First-principles data

According to RPBE on r2SCAN+rVV10 geometries, a wurtzite Al0.67Sc0.33N(0001) capacitor with short-circuited Al(111) electrodes (8 cation planes thick, ordered alloy with zigzag chains of the rarer cation, fcc Al strained to fit the film, abrupt single-domain model, polarized from bottom to top, with one N vacancy in the layer of cation plane 6 from the bottom, one per 55 Å², neutral cell) (remark: not checked against measurements; an electrode reconstructed) has a vacancy formation energy (relative to N2 at 0 K, uncorrected) of 3.89 eV.
According to RPBE on r2SCAN+rVV10 geometries, a wurtzite Al0.67Sc0.33N(0001) capacitor with short-circuited Mo(110) electrodes (8 cation planes thick, ordered alloy with zigzag chains of the rarer cation, bcc Mo strained to fit the film, abrupt single-domain model, polarized from bottom to top, with one N vacancy in the layer of cation plane 4 from the bottom, one per 83 Å², neutral cell) (remark: not checked against measurements) has a vacancy formation energy (relative to N2 at 0 K, uncorrected) of 3.66 eV.
According to PBEsol with a finer k-mesh on r2SCAN+rVV10 geometries, a short-circuited CoAl(110)/Hf0.5Zr0.5O2(001)/CoAl(110) capacitor with a ferroelectric Pca2_1 film (8 cation planes thick, ordered alloy, CsCl-type CoAl strained to fit the film, abrupt single-domain model, polarization counted from cubic fluorite, polarized from bottom to top, with one O vacancy in the outermost layer at the top interface, one per 79 Å², neutral cell) (remark: not checked against measurements; the electrode is strained by up to 6.9%; the defect may be spread over several sites) has a vacancy formation energy (relative to O2 at 0 K, uncorrected) of 3.95 eV.
According to r2SCAN+rVV10, a shorted capacitor of wurtzite AlN (0001) between O-ended RuO2(101) electrodes (8 cation planes thick, rutile RuO2 strained to fit the film, single domain, polarized from bottom to top, with one N vacancy in the outermost layer at the top interface, one per 50 Å², neutral cell) (remark: not checked against measurements; an electrode reconstructed) has a vacancy formation energy (relative to N2 at 0 K, uncorrected) of 4.35 eV, a number of electrons that the defect gives the bottom electrode's own atoms (Bader) of 0.02 and a number of electrons that the defect gives the top electrode's own atoms (Bader) of 0.56.